| Compound | System | Theory | Remark | Mean length of the stretching bonds [Å] | Cartesian force constant between the bond's two atoms (along the bond) [eV/Å²] | Share of the named motion in the band [%] |
|---|---|---|---|---|---|---|
| α-cristobalite SiO2(101) surface with 4.9 single silanol groups per nm² | band of the Si-O stretch of O bonded to Si and Y (the higher in wavenumber of 2 such; one mode per cell) at the reacting site after the step Y-O-H* + HfCl4 → Y-O-HfCl3* + HCl (earlier: YCp3 binds at O-H and loses Cp as CpH, then H2O replaces the grafted group's Cp with OH, releasing CpH (twice)), 1.6 nm² per periodic cell | r2SCAN+rVV10 | one OH had gained or lost an atom beforehand, which the equation doesn't show; the product may have lower forms | 1.584 | 32.2 | 79 |